Calculated properties

Task: estimate the transition-state theory on HSE06-D3(BJ)//r²SCAN+rVV10 result for the reaction SiH3* → SiH2* + H* (decomposition of an adsorbed fragment; the group's H moves to a surface Si atom that is three or more bonds from its site, and its Si atom bonds to a surface Si atom that is two bonds from its site) at the two atoms of one dimer (Si-SiH3 and Si-H) on clean Si(001)-(2×1) apart from the reaction site (2.36 nm² cell) (remark: r2SCAN+rVV10 missed its lab check on barriers; a bare dimer is flat rather than buckled in some state; a spin crossing wasn't calculated).
Answer: decadic logarithm of the kinetic constant for passing over the barrier, k in s⁻¹, at 400 °C 5.1, decadic logarithm of the kinetic constant for passing over the barrier, k in s⁻¹, at 600 °C 6.8, decadic logarithm of the kinetic constant for passing over the barrier, k in s⁻¹, at 800 °C 7.9 and decadic logarithm of the kinetic constant for passing over the barrier, k in s⁻¹, at 1000 °C 8.6

Task: estimate the transition-state theory on r²SCAN+rVV10 result for the reaction H* + H* → H2(g) (recombinative desorption) at neighbouring atoms of two dimers in one row (Ge-H and Ge-H) on otherwise adsorbate-free Si$_{0.5}$Ge$_{0.5}$(001) 2×1 surface, epitaxially strained to Si (−2.0%) (2.36 nm² cell) (remark: this method missed its lab check on barriers; a state with two lone dangling bonds may have a lower, spin-polarized form; one random arrangement of the alloy).
Answer: decadic logarithm of the kinetic constant for passing over the barrier, k in s⁻¹, at 400 °C 3.3, decadic logarithm of the kinetic constant for passing over the barrier, k in s⁻¹, at 600 °C 5.6, decadic logarithm of the kinetic constant for passing over the barrier, k in s⁻¹, at 800 °C 7.0 and decadic logarithm of the kinetic constant for passing over the barrier, k in s⁻¹, at 1000 °C 8.0

Q: What does transition-state theory on r²SCAN+rVV10 give for the reaction O-Si(SiCl3)Cl2* + H2O → O-Si(SiCl3)Cl(OH)* + HCl (co-reactant's ligand exchange; following O-H* + Si2Cl6 → O-Si(SiCl3)Cl2* + HCl; the grafted Si is bonded to one O of the surface; SiCl3 = trichlorosilyl) on amorphous InGaZnO4 with 6.9 OH per nm² (1.16 nm² cell) (remark: this method missed its lab check on barriers; one patch of a glass that a learned potential made)?
A: The log10(k/s⁻¹) from an intermediate at 300 °C is 4.9 and the log10(k/s⁻¹) from an intermediate at 400 °C is 6.1.

Q: What does transition-state theory on HSE06-D3(BJ)//r²SCAN+rVV10 give for the reaction O-H* + O-Hf(C5H5)(NMe2)2* → (O)2Hf(C5H5)(NMe2)* + HNMe2 (later ligand exchange; following O-H* + HfCp(NMe2)3 → O-Hf(C5H5)(NMe2)2* + HNMe2; the grafted Hf is bonded to two O and one OH of the surface) on hydroxylated monoclinic-phase ZrO$_2$ (001), bridging OH site density 7.5 per nm² (1.07 nm² cell) (remark: r2SCAN+rVV10 missed its lab check on barriers; the products lie above the transition state)?
A: The decadic logarithm of the kinetic constant for passing over the barrier, k in s⁻¹, at 100 °C is 7.9, the decadic logarithm of the kinetic constant for passing over the barrier, k in s⁻¹, at 200 °C is 8.9, the decadic logarithm of the kinetic constant for passing over the barrier, k in s⁻¹, at 300 °C is 9.6 and the decadic logarithm of the kinetic constant for passing over the barrier, k in s⁻¹, at 400 °C is 10.0.

Q: What does transition-state theory on RPBE//r²SCAN+rVV10 give for the etch step (*O)3Si(OH) + HF(g) + HF(g) → (*O)3SiF + HF(g) + H2O(g) (HF replacing OH, with a second HF as the proton's relay) on amorphous SiO2 with 4.1 OH per nm² (at a site where one Si atom starts bonded to O at 1.60, O at 1.63, O at 1.64, O at 1.64 Å, 1.45 nm² cell) (remark: r2SCAN+rVV10 missed its lab check on barriers; one patch of a glass that a learned potential made; one site of one small amorphous model; the products lie above the transition state; the surface is metastable, as it has a lower form)?
A: The log10(k/s⁻¹) from the adsorbed state at 25 °C is -4.1, the log10(k/s⁻¹) from the adsorbed state at 250 °C is 2.4 and the log10(k/s⁻¹) from the adsorbed state at 600 °C is 5.8.

Q: What does transition-state theory on ωB97M-V//r²SCAN+rVV10 give for the etch step (*N)2(*NH)Si(NH2) + HF(g) + NH3(g) → (*N)2SiF(NH2)···*NH2 + NH3(g) (HF adding across the Si-N back bond (to *NH), with NH3 as the proton's relay) on β-Si$_3$N$_4$(0001) with surface densities of 6.0 NH$_2$/nm² and 6.0 NH/nm² (1.50 nm² cell) (remark: r2SCAN+rVV10 missed its lab check on barriers; a lower path may exist)?
A: The log10(k/s⁻¹) from the adsorbed state at 25 °C is -15.0, the log10(k/s⁻¹) from the adsorbed state at 250 °C is -3.7 and the log10(k/s⁻¹) from the adsorbed state at 600 °C is 2.3.

Q: What does transition-state theory on r²SCAN+rVV10 give for the etch step CH3F(g) → CH3 (on 3 Mo) + F (on 3 Mo) (CH3F breaking its C-F bond) on Mo(110) at zero adsorbate coverage (1.12 nm² cell) (remark: not checked against measurements; its electronic state is in doubt)?
A: The log10(k/s⁻¹) from the adsorbed state at 25 °C is 0.2, the log10(k/s⁻¹) from the adsorbed state at 250 °C is 5.4 and the log10(k/s⁻¹) from the adsorbed state at 600 °C is 8.3.

Q: What does transition-state theory on r²SCAN+rVV10 give for the reaction PH2* → PH* + H* (decomposition of an adsorbed fragment; the group's H moves to a surface As atom that is three or more bonds from its site, and its P atom bonds to a surface Ga atom that is two bonds from its site) at two bonded surface atoms (Ga-PH2 and As-H) on otherwise clean GaAs(110) surface (1.35 nm² cell) (remark: this method missed its lab check on barriers)?
A: The decadic logarithm of the kinetic constant for passing over the barrier, k in s⁻¹, at 400 °C is -1.2, the decadic logarithm of the kinetic constant for passing over the barrier, k in s⁻¹, at 550 °C is 1.2 and the decadic logarithm of the kinetic constant for passing over the barrier, k in s⁻¹, at 700 °C is 2.9.

Q: What does transition-state theory on rev-vdW-DF2//r²SCAN+rVV10 give for the reaction C (second layer) + Si (top layer) → C (top layer) + Si (second layer) (direct exchange between the top two layers; the two bonded atoms swap places directly, with no adatom or vacancy to help) on clean Si(001)-2×1, strained by −3.0% in its plane (2.22 nm² cell) (remark: not checked against measurements; a bare dimer is flat rather than buckled in some state; its electronic state is in doubt)?
A: The decadic logarithm of the kinetic constant for passing over the barrier, k in s⁻¹, at 400 °C is -6.5, the decadic logarithm of the kinetic constant for passing over the barrier, k in s⁻¹, at 600 °C is -1.9, the decadic logarithm of the kinetic constant for passing over the barrier, k in s⁻¹, at 800 °C is 0.9 and the decadic logarithm of the kinetic constant for passing over the barrier, k in s⁻¹, at 1000 °C is 2.8.

Q: What does transition-state theory on RPBE//r²SCAN+rVV10 give for the reaction PH3(g) → PH2* + H* (dissociative adsorption) at the two atoms of one dimer (bare Si and bare Si) on clean Si(001)-2×1, with one As atom in the nearest like top site that isn't bonded to the site (2.36 nm² cell) (remark: r2SCAN+rVV10 missed its lab check on barriers; the adsorbed state is at another site)?
A: The log10(k/s⁻¹) from the adsorbed state at 400 °C is 7.8, the log10(k/s⁻¹) from the adsorbed state at 600 °C is 8.9, the log10(k/s⁻¹) from the adsorbed state at 800 °C is 9.6 and the log10(k/s⁻¹) from the adsorbed state at 1000 °C is 10.0.

Q: What does transition-state theory on HSE06-D3(BJ)//r²SCAN+rVV10 give for the ligand transfer F* + SiCl2(CH3)2 → Cl* + SiFCl(CH3)2, which hands Cl to a top In atom (originally bonded to 6 F) on InF$_3$(01$\bar{1}$2) facet (1.17 nm² cell) (remark: r2SCAN+rVV10 missed its lab check on barriers)?
A: The log10(k/s⁻¹) from the adsorbed state at 150 °C is 10.0, the log10(k/s⁻¹) from the adsorbed state at 250 °C is 10.5 and the log10(k/s⁻¹) from the adsorbed state at 350 °C is 10.8.

Q: What does transition-state theory on r²SCAN+rVV10 give for the reaction CH3* + H* → CH4(g) (recombinative desorption) at two bonded surface atoms (Ga-CH3 and As-H) on otherwise clean Al$_{0.5}$Ga$_{0.5}$As(110) surface (1.36 nm² cell) (remark: this method missed its lab check on barriers; a higher saddle may lie on the way; one random arrangement of the alloy)?
A: The decadic logarithm of the kinetic constant for passing over the barrier, k in s⁻¹, at 400 °C is 1.8, the decadic logarithm of the kinetic constant for passing over the barrier, k in s⁻¹, at 550 °C is 3.8 and the decadic logarithm of the kinetic constant for passing over the barrier, k in s⁻¹, at 700 °C is 5.2.